DFT results

r²SCAN run on L12 NiPt3 (space group #221), Y at infinite dilution (remark: it replaces Ni; with a chemical potential of -0.31 eV for the replaced atom) finished: enthalpy of solution from the pure element = -3.20 eV